Computed values

With HSE06, we obtain for Ga-site Ni in GaAl3P4 (P-43m) (an ordered alloy) a nearest-neighbor Ni-P distance (charge state 0) of 2.30 Å, a distance of the Ni atom from the lattice site, charge 0 of 0.01 Å, a nearest-neighbor Ni-P distance (charge state -1) of 2.31 Å, a distance of the Ni atom from the lattice site, charge -1 of 0.13 Å, a nearest-neighbor Ni-P distance (charge state -2) of 2.31 Å and a distance of the Ni atom from the lattice site, charge -2 of 0.04 Å.